Simulation summary

surface of dried amorphous SiO2, with exposed Si atoms under strain and 1.4 free OH per square nanometre, surface Si atom (bonded to 3 O, and to C of the adsorbate; 1.4 Å below the adsorbate-free surface's top heavy atom) beside reacted GaMe3 (split into C2H6Ga (on O) and CH3 (on Si)), adsorbate coverage of 0.69 per nm²; r2SCAN on r2SCAN+rVV10 geometries (remark: one small patch, and a learned potential made the glass; the surface is metastable, as it has a lower form; other products may be lower); ground-state Bader charge of Si 3.12 e; final-state Bader charge of Si, including the core-hole charge 3.03 e